Calculated properties

## CaIn2SnBr6 [R3]
r2SCAN+rVV10 shifted to the HSE06 gap results
refractive index at 589 nm (across c): 2.24
refractive index at 589 nm (along c): 2.19

## YCrS3 [Pnma]
r2SCAN results
gap slope with pressure: 12.6 meV/GPa
computed gap slope with log volume: -1.13 eV
computed least direct gap slope with log volume: -1.13 eV
log moment slope with log volume: 0.35
hydrostatic bulk modulus: 89.6 GPa

## ZrRuIrGa [F-43m]
r2SCAN results
colour CIELAB (L*): 77
colour CIELAB (a*): 2
colour CIELAB (b*): 9
colour CIELAB (C*): 9

## monoclinic intermetallic Sr<sub>3</sub>Ni<sub>4</sub>Ga<sub>2</sub> [C2/m]
r2SCAN results
field gradient Vzz (Ga): 9.80 ×10²¹ V/m²
field gradient's asymmetry (Ga): 0.29
quadrupole coupling size (Ga): 40.5 MHz
highest NQR line (Ga): 20.5 MHz